Simulation summary

Within HISS, Cs$_2$Fe$_4$SbP$_3$ (Amm2, orthorhombic) is found to have a density of states within about 0.4 eV of the Fermi level of 0.340 states/eV per atom. Within r2SCAN+rVV10, a neutral Zn-on-Ga antisite ($\mathrm{Zn_{Ga}}$) in Zr$_2$ZnGa$_3$ (R$\bar{3}$m, rhombohedral) (24-atom supercell) is found to have a density of states within about 0.4 eV of the Fermi level of 0.474 states/eV per atom. A Hf-on-Zr substitution ($\mathrm{Hf_{Zr}}$) (8-fold site) in Zr$_5$Ge$_3$N (P6$_3$/mcm, hexagonal) (x_Hf = 3.33%) was studied in DFT-r2SCAN, where its density of states within about 0.4 eV of the Fermi level equals 0.419 states/eV per atom. Within DFT-PBEsol, Mg$_2$Rh$_3$In (P4/mmm, tetragonal) is found to have a density of states within about 0.4 eV of the Fermi level of 0.503 states/eV per atom. Within DFT-HSE06, a Ge-on-Ni substitution ($\mathrm{Ge_{Ni}}$) in Ba$_2$NiBiO$_6$ (Fm$\bar{3}$m, cubic) (1 of 4 replaced) is found to have a density of states within about 0.4 eV of the Fermi level of 0.130 states/eV per atom. A Fe-on-Ni substitution ($\mathrm{Fe_{Ni}}$) in nickel monosilicide (Pmmn, orthorhombic) (1 of 16 replaced) was studied in DFT-PBEsol, where its density of states within about 0.4 eV of the Fermi level equals 0.262 states/eV per atom. Sr$_2$FeAlO$_6$ (P4/mmm, tetragonal) was studied in DFT-PBEsol, where its density of states within about 0.4 eV of the Fermi level equals 0.332 states/eV per atom, its spin polarisation near the Fermi level equals -8.39 % and its largest spin moment on one atom equals 2.362 μB. Within DFT-HSE06, an In-on-Al substitution ($\mathrm{In_{Al}}$) (site 2 of 3) in RuCo$_2$Ni$_3$Al$_6$ (P2/m, monoclinic) (x_In = 8.33%) is found to have a density of states within about 0.4 eV of the Fermi level of 0.253 states/eV per atom, a spin polarisation near the Fermi level of -1.38 % and a largest spin moment on one atom of 1.437 μB. Within HSEsol, S substituting for O (site 2 of 5) in Y3WO7 (C2221) (1 in 28) is found to have a density of states within about 0.4 eV of the Fermi level of 0.002 states/eV per atom. Within DFT-r2SCAN, a Pb-on-Ti substitution ($\mathrm{Pb_{Ti}}$) in Ti$_4$O$_5$ (I4/m, tetragonal) (1 of 16 replaced) is found to have a density of states within about 0.4 eV of the Fermi level of 0.450 states/eV per atom. A neutral Se vacancy ($\mathrm{V_{Se}}$) (site 1 of 3) in SrY$_4$Se$_5$ (R$\bar{3}$m, rhombohedral) (30-atom supercell) was studied in TM, where its density of states within about 0.4 eV of the Fermi level equals 0.451 states/eV per atom. Cr4GeSe8 (R-3m) was studied in DFT-PBEsol, where its density of states within about 0.4 eV of the Fermi level equals 0.504 states/eV per atom, its spin polarisation near the Fermi level equals 82.58 % and its largest spin moment on one atom equals 2.833 μB. Within DFT-r2SCAN, a W-on-Sc substitution ($\mathrm{W_{Sc}}$) in ScHf$_4$Zn$_5$ (P4/mmm, tetragonal) (1 of 4 replaced) is found to have a density of states within about 0.4 eV of the Fermi level of 0.451 states/eV per atom. A neutral Ca vacancy ($\mathrm{V_{Ca}}$) (12-fold site) in Ca$_3$Pt$_2$Ga$_9$ (C2/m, monoclinic) (28-atom supercell) was studied in DFT-r2SCAN, where its density of states within about 0.4 eV of the Fermi level equals 0.301 states/eV per atom. Within DFT-r2SCAN, CaIn$_6$Ga (P4/mmm, tetragonal) is found to have a density of states within about 0.4 eV of the Fermi level of 0.417 states/eV per atom. An Au-on-Pd substitution ($\mathrm{Au_{Pd}}$) in Ti$_3$PdAl$_2$ (Cmmm, orthorhombic) (1 of 6 replaced) was studied in DFT-PBEsol, where its density of states within about 0.4 eV of the Fermi level equals 0.984 states/eV per atom. Within DFT-r2SCAN, a neutral Cu-on-Co antisite ($\mathrm{Cu_{Co}}$) (next to 10 Co and 2 Cu) in Co$_8$Cu (I4/mmm, tetragonal) (27-atom supercell) is found to have a density of states within about 0.4 eV of the Fermi level of 0.758 states/eV per atom, a spin polarisation near the Fermi level of -64.74 %, a net spin moment of the cell of 41.82 μB and a largest spin moment on one atom of 1.935 μB. Within DFT-r2SCAN, Ta substituting for Hf in HfNbAu (P4/nmm) (1 in 8) is found to have a density of states within about 0.4 eV of the Fermi level of 0.744 states/eV per atom. A Ga-on-Al substitution ($\mathrm{Ga_{Al}}$) (4-fold site) in CaAgAl$_6$ (P4/mmm, tetragonal) (1 of 24 replaced) was studied in DFT-HSE06, where its density of states within about 0.4 eV of the Fermi level equals 0.218 states/eV per atom. Ta8GeS15 (R3m) was studied in r2SCAN+SOC, where its density of states within about 0.4 eV of the Fermi level equals 0.472 states/eV per atom. Ag$_6$InGa$_8$ (R$\bar{3}$, rhombohedral) was studied in HISS (remark: doubtful), where its density of states within about 0.4 eV of the Fermi level equals 0.225 states/eV per atom. Within WC, WRh$_2$ (Pnma, orthorhombic) is found to have a density of states within about 0.4 eV of the Fermi level of 0.583 states/eV per atom. A Fe-on-Rh substitution ($\mathrm{Fe_{Rh}}$) (14-fold site) in Sc$_3$RhPt$_3$ (R$\bar{3}$, rhombohedral) (1 of 4 replaced) was studied in r2SCAN+rVV10, where its density of states within about 0.4 eV of the Fermi level equals 0.543 states/eV per atom, its spin polarisation near the Fermi level equals -4.49 %, its net spin moment of the cell equals 3.639 μB and its largest spin moment on one atom equals 3.423 μB. Within DFT-PBEsol, the neutral Li interstitial ($\mathrm{Li_{i}}$) in TiBiAl$_2$O$_6$ (R3, rhombohedral) (40-atom supercell) is found to have a density of states within about 0.4 eV of the Fermi level of 0.356 states/eV per atom, a spin polarisation near the Fermi level of 84.04 %, a net spin moment of the cell of 4.967 μB and a largest spin moment on one atom of 0.818 μB. A Co-on-Pt substitution ($\mathrm{Co_{Pt}}$) in EuPt$_2$ (Fd$\bar{3}$m, cubic) (1 of 16 replaced) was studied in DFT-r2SCAN, where its density of states within about 0.4 eV of the Fermi level equals 2.428 states/eV per atom, its spin polarisation near the Fermi level equals 79.07 % and its largest spin moment on one atom equals 6.905 μB. Within DFT-PBEsol, a Zr-on-Ta substitution ($\mathrm{Zr_{Ta}}$) in D022 tantalum trialuminide (x_Zr = 11.1%) is found to have a density of states within about 0.4 eV of the Fermi level of 0.206 states/eV per atom. Within HISS, a neutral Mg vacancy ($\mathrm{V_{Mg}}$) in MgYSn$_2$ (P4/mmm, tetragonal) (32-atom supercell) is found to have a density of states within about 0.4 eV of the Fermi level of 0.399 states/eV per atom. Ta$_3$WCu$_4$Al$_4$ (Cm, monoclinic) was studied in DFT-PBEsol, where its density of states within about 0.4 eV of the Fermi level equals 0.425 states/eV per atom. A neutral Au vacancy ($\mathrm{V_{Au}}$) in Ni$_4$AuAl$_3$ (P4/mmm, tetragonal) (32-atom supercell) was studied in BLYP (remark: doubtful: the average over energy may be far from the value at the Fermi level itself, and can even change the other way), where its density of states within about 0.4 eV of the Fermi level equals 0.473 states/eV per atom. WTiSi3C5 (P3m1) was studied in rev-vdW-DF2 (remark: doubtful: the cell's symmetry or starting geometry may have kept it from a lower structure), where its density of states within about 0.4 eV of the Fermi level equals 0.308 states/eV per atom. Within DFT-r2SCAN, VW3CN3 (P3m1) is found to have a density of states within about 0.4 eV of the Fermi level of 0.409 states/eV per atom. Se substituting for Br (5-fold site) in K2NiBr5 (P4/mmm) (1 in 20) was studied in r2SCAN+rVV10 (remark: doubtful: the cells may differ in a second way, such as a distortion that only some of them made, so their differences needn't come from the stated change), where its density of states within about 0.4 eV of the Fermi level equals 0.231 states/eV per atom, its spin polarisation near the Fermi level equals 39.37 %, its net spin moment of the cell equals 1.5 μB and its largest spin moment on one atom equals 1.410 μB.